First-principles data

formula; system; method; remark; result
otherwise H-covered Si(001)-2×1; reaction CH3* + H* → CH4(g) (recombinative desorption) at the two atoms of one dimer (Si-CH3 and Ge-H), 2.36 nm² cell; rev-vdW-DF2//r2SCAN+rVV10; "r2SCAN+rVV10 missed its lab check on barriers; a higher saddle may lie on the way; other bonds change too; the surface rearranged as it relaxed"; "activation barrier 2.36 eV; reverse barrier (from the adsorbed products) 1.18 eV"
Si(111), with one Cl on each top Si atom; etch step (*Si)3SiCl + HF(g) → (*Si)2SiClF + *SiH (HF breaking the Si-Si back bond), 1.15 nm² cell; ωB97M-V//r2SCAN+rVV10; "r2SCAN+rVV10 missed its lab check on barriers; a higher saddle may lie on the way; other bonds change too"; "activation barrier (from the adsorbed state) 2.54 eV; transition-state energy (relative to the separated reactants) 2.40 eV; reverse barrier 2.27 eV"
NH₂/NH-terminated β-Si₃N₄(0001) (6.0 NH₂ nm⁻², 6.0 NH nm⁻²); "reaction N-SiH(NMe2)2* + H → N-SiH(NMe2)* + HNMe2 (ligand's removal by a hydrogen atom; following N-H* + SiH(NMe2)3 → N-SiH(NMe2)2* + HNMe2; the grafted Si is bonded to one NH of the surface), 1.50 nm² cell"; r2SCAN+rVV10; "not checked against measurements; the saddle covers only part of the step"; "activation barrier (from the adsorbed state) 0.17 eV; transition-state energy (relative to the separated reactants) -0.08 eV; reverse barrier (from the adsorbed products) 0.11 eV; overall barrier (largest rise from any state to a later one, desorption included) 0.27 eV"
α-cristobalite SiO₂(101) surface with a single-silanol density of 4.9 nm⁻²; "reaction O-Hf(NEt2)3* + H2O → O-Hf(NEt2)2(OH)* + HNEt2 (co-reactant's ligand exchange; following O-H* + Hf(NEt2)4 → O-Hf(NEt2)3* + HNEt2; the grafted Hf is bonded to one O and one OH of the surface), 1.63 nm² cell"; ωB97M-V//r2SCAN+rVV10; "r2SCAN+rVV10 missed its lab check on barriers; a barrierless path may exist; a lower path may exist"; "activation barrier (from the adsorbed state) 0.59 eV; transition-state energy (relative to the separated reactants) -0.15 eV; reverse barrier (from the adsorbed products) 0.70 eV; overall barrier (largest rise from any state to a later one, desorption included) 0.80 eV"
Si₃₂C₁₆O₄₈H₃₂ model of organosilicate glass (SiCOH) in which one bridge in four is CH₂; reaction Si-O + HCl → Si-Cl + H-O of one molecule with one Si-O bond, at the bond with the lowest transition state found; rev-vdW-DF2 on r2SCAN+rVV10 geometries; "barely checked against measurements; the glass is a bond-switching model; probably about 0.2 eV too low, to judge by coupled cluster on molecules; the attacked bond doesn't fully break"; activation barrier (from the molecule's lowest state beside the bond) 1.26 eV
clean (111) surface of silver; etch step Cl2(g) → 2 Cl (each on 3 Ag) (Cl2 breaking its Cl-Cl bond), 1.15 nm² cell; r2SCAN+rVV10; "not checked against measurements; no saddle was found"; activation barrier (from the start of the path) 0.00 eV
Cu(100), with half a layer of Cl in fourfold hollows (c(2×2)); "reaction BuSH → SBu* + H* (by S-H scission, on the surface's metal atoms; BuSH = butanethiol), 1.01 nm² cell"; RPBE//r2SCAN+rVV10; "r2SCAN+rVV10 missed its lab check on barriers; other bonds change too"; "activation barrier (from the adsorbed state) 2.25 eV; transition-state energy (relative to the separated reactants) 2.54 eV"
InN (0001) face covered with adsorbed hydrogen; "reaction SiH4(g) + H* → SiH3* + H2(g) (exchange with a surface group; the molecule's Si atom gives one of its own H atoms to the leaving group, and takes the surface's) at a surface In atom, H on three top atoms in four, 1.30 nm² cell"; rev-vdW-DF2//r2SCAN+rVV10; "not checked against measurements; the saddle covers only part of the step"; "activation barrier (from the adsorbed state) 0.89 eV; transition-state energy (relative to the separated reactants) 0.45 eV; reverse barrier (from the adsorbed products) 0.95 eV"
clean Ge(111)-2x2, adatom model; "reaction AsH3(g) → AsH2* + H* (dissociative adsorption; AsH2 goes to the Ge adatom and H to the Ge rest atom) at an adatom and the nearest rest atom (bare Ge and bare Ge), 1.66 nm² cell"; rev-vdW-DF2//r2SCAN+rVV10; r2SCAN+rVV10 missed its lab check on barriers; "activation barrier (from the adsorbed state) 0.43 eV; transition-state energy (relative to the separated reactants) 0.17 eV; reverse barrier 0.97 eV; overall barrier (largest rise from any state to a later one) 0.43 eV"
amorphous Al2O3 with 7.2 OH per nm²; reaction O-H* + MoO2Br2 → O-MoO2Br* + HBr, 1.11 nm² cell; ωB97M-V//r2SCAN+rVV10; "r2SCAN+rVV10 missed its lab check on barriers; includes a surface proton's move; one patch of a glass that a learned potential made; other bonds change too; the slab has a lower form"; activation barrier (from the adsorbed state) 0.87 eV
amorphous MoO₃ slab with a surface OH density of 4.1 per nm², modeling the native oxide on molybdenum; reaction HfCp(NMe2)3 → Hf(C5H5)(NMe2)2* + NMe2* (HfCp(NMe2)3 = (cyclopentadienyl)tris(dimethylamido)hafnium), 1.46 nm² cell; rev-vdW-DF2//r2SCAN+rVV10; "r2SCAN+rVV10 missed its lab check on barriers; a lower path may exist; an electron probably moves on adsorption; one patch of a glass that a learned potential made; the path was followed in a higher electronic state"; activation barrier (from the adsorbed state) 0.56 eV
clean (101̄0) surface of GaN; "reaction NH3(g) → NH2* + H* (dissociative adsorption; NH2 goes to the Al atom and H to the N atom) at two bonded surface atoms (bare Al and bare N), 1.32 nm² cell"; RPBE//r2SCAN+rVV10; r2SCAN+rVV10 missed its lab check on barriers; "activation barrier (from the adsorbed state) 0.76 eV; transition-state energy (relative to the separated reactants) -0.65 eV"
clean ruthenium (0001) surface; "reaction EtSH → C2H5S* + H* (by C-H scission; EtSH = ethanethiol), 1.01 nm² cell"; optB88-vdW//r2SCAN+rVV10; "r2SCAN+rVV10 missed its lab check on barriers; a lower path may exist"; "activation barrier (from the adsorbed state) 0.70 eV; transition-state energy (relative to the separated reactants) -0.90 eV"
Cu₂O(111) surface, no adsorbates or surface termination groups; reaction HfCl4 → HfCl3* + Cl* (dissociative adsorption), 1.24 nm² cell; RPBE//r2SCAN+rVV10; "r2SCAN+rVV10 missed its lab check on barriers; the reference surface relaxed to a lower form"; "activation barrier (from the adsorbed state) -0.10 eV; transition-state energy (relative to the separated reactants) -0.99 eV; reverse barrier 0.29 eV; overall barrier (largest rise from any state to a later one) 0.00 eV"
pristine InP(110); "reaction AsH2C(CH3)3(g) → AsHC(CH3)3* + H* (dissociative adsorption; AsHC(CH3)3 goes to the In atom and H to the P atom) at two bonded surface atoms (bare In and bare P), 1.47 nm² cell"; HSE06-D3(BJ)//r2SCAN+rVV10; r2SCAN+rVV10 missed its lab check on barriers; "activation barrier (from the adsorbed state) 1.19 eV; transition-state energy (relative to the separated reactants) -0.04 eV; reverse barrier 1.30 eV"
bare monoclinic ZrO2(-111); ligand transfer O* + SOCl2 → O-SOCl* + Cl*, which hands Cl to a top Zr atom (originally bonded to 6 O), 1.33 nm² cell; rev-vdW-DF2//r2SCAN+rVV10; "not checked against measurements; the ligand ends on another atom"; "activation barrier (from the adsorbed state) 0.07 eV; transition-state energy (relative to the separated reactants) -0.91 eV; reverse barrier 1.80 eV; overall barrier (largest rise from any state to a later one) 0.07 eV"